First-principles data

r2SCAN run on AgSnF₆ (space group P-1) finished: energy cost of F₂ loss = 2.96 eV per molecule, relative mass loss Δm/m0 for the first F₂ release step = 5.6 %
r2SCAN run on GdPd₃B (space group Pm-3m) (remark: the magnetic order is undecided) finished: magnetic moment per atom = 0.00 Bohr magnetons per atom
r²SCANh run on Ba₂BN₂H (space group Cmcm) finished: mean atomic volume = 19.3 Å3/atom
r2SCAN run on Rb2KInF6 (space group Cc) finished: magnetic moment per atom = 0.00 Bohr magnetons per atom
r2SCAN run on TiFeBe4 (space group P-6m2) finished: mean atomic volume = 10.3 Å3/atom
r²SCAN+rVV10 run on CaHBr (space group P4/nmm) finished: mass per unit volume = 3.47 g/cc, signed distance to the hull of all other phases (positive above) = -42 meV/atom, cohesion energy = 3.56 eV/atom; vs measured: density = 3.41 g/cm³ (PbFCl type)
r2SCAN run on BaRh₂SnGe (space group P4/nmm) finished: G = 30 GPa, Young's modulus E = 81 GPa
HSE06 run on CuCdPS₄ (space group Pna2₁) finished: theoretical Eg^dir = 2.71 eV